Calculated properties

GGA-PBEsol run on KSnH (space group P21/m) finished: lowest ω_opt(Γ) (< 0 if imaginary) = 71.72 cm^-1
PET-OMat-S (machine-learned potential) run on trigonal hafnium cobalt copper germanide (Hf₂CoCuGe₂) (space group P3m1, #156) finished: lowest ω_opt(Γ) (< 0 if imaginary) = 108.2 cm^-1
PET-OMAD-S (machine-learned potential) run on rhombohedral RuPt₂Au intermetallic (space group R-3m, #166) finished: lowest ω_opt(Γ) (< 0 if imaginary) = 54.11 cm^-1
PET-OMat-S (machine-learned potential) run on orthorhombic Ni₈InSn₂ intermetallic (space group Immm, #71) finished: lowest ω_opt(Γ) (< 0 if imaginary) = 96.49 cm^-1
GGA-PBEsol run on orthorhombic CdZn₄Se₃Te₂ (space group Imm2, #44) finished: lowest ω_opt(Γ) (< 0 if imaginary) = 35.92 cm^-1
SevenNet-0 (machine-learned potential) run on tetragonal magnesium cadmium oxide (MgCd₄O₅) (space group I4/mmm, #139) finished: lowest ω_opt(Γ) (< 0 if imaginary) = -98.69 cm^-1
PET-OMat-S (machine-learned potential) run on tetragonal Y₄Ru₃Ni intermetallic (space group I4/mmm, #139) finished: lowest ω_opt(Γ) (< 0 if imaginary) = 90.49 cm^-1
MACE-MPA-0 (machine-learned potential) run on monoclinic HfGeN₂O (space group Cc, #9) finished: lowest ω_opt(Γ) (< 0 if imaginary) = 77.22 cm^-1